DFT results

When an In atom (bonded to 5 O at 2.04 to 2.37 Å) in amorphous InGaZnO4 (cooled at 3 K/ps) (defect-free, quenched sample 1) is calculated with DFT (r2SCAN) (remark: such values missed their lab check, which had only other elements; a learned potential made the glass), the quadrupole coupling constant C_Q of ¹¹⁵In is -318 MHz and the EFG tensor asymmetry is 0.71.